At the r2SCAN with a full core hole level, an O atom (neighbours Ga at 1.82 Å (which has 4 O), Zn at 1.92 Å (4 O), Zn at 1.93 Å (4 O); 2.99 Å from the defect) at an O vacancy (charge 0; the missing O was bonded to 4 Zn; nearest metals Zn at 1.5 Å, Zn at 1.5 Å, Zn at 1.8 Å, Ga at 2.9 Å and Zn at 3.0 Å) in Ga-Zn-O in the amorphous phase (Ga:Zn at. ratio 1:2) (broadening of 1 eV, energy axis shifted so the ZnO peak matches experiment) (remark: not checked against measurements; a learned potential made the glass) shows a maximum cross section σ_max of the sole O K-edge absorption peak of 1.12 Mb. According to r2SCAN with a full core hole, an O atom (neighbours Ga at 1.86 Å (which has 5 O), Zn at 1.87 Å (4 O), Zn at 1.91 Å (4 O); 2.98 Å from the defect) at an O vacancy (charge +2; the missing O was bonded to 1 Ga and 3 Zn; nearest metals Zn at 1.7 Å, Ga at 2.3 Å, Ga at 2.6 Å, Zn at 2.8 Å and Zn at 2.8 Å) in amorphous phase of In-Ga-Zn-O with 1:3:6 cation stoichiometry (broadening of 1 eV, energy axis shifted so the ZnO peak matches experiment) (remark: not checked against measurements; a learned potential made the glass; includes a lasting rearrangement of the glass) has an O K-edge absorption intensity at the top of peak 1 of 2 (as a cross section) of 0.98 Mb and an absolute height of the 2nd of 2 peaks in the oxygen K-edge absorption spectrum of 0.67 Mb.